First-principles data

TaSiB2 [R-3m], on the lattice of TaSiC2 / GGA-PBEsol / mean density of states in a window of roughly ±0.2 eV centred on E$_{F}$ 0.481 states/eV per atom / average electron speed at the Fermi level 5.898 10⁵ m/s / unscreened plasma energy averaged over polarisation directions 7.216 eV / in-plane Drude plasma frequency 7.368 eV / c-axis Drude plasma frequency 6.902 eV / (ρλ)_avg over directions 6.374 10⁻¹⁶ Ω m²
ZrTi$_{2}$HfN$_{4}$ [P4mm] / r2SCAN meta-GGA / mean density of states in a window of roughly ±0.2 eV centred on E$_{F}$ 0.384 states/eV per atom / isotropic shear modulus μ (Hill approximation) 167.2 GPa / Young's modulus E in the Hill approximation 414.3 GPa / single-crystal elastic constant C11 498.8 GPa / single-crystal elastic constant C12 202.7 GPa / single-crystal elastic constant C13 115.8 GPa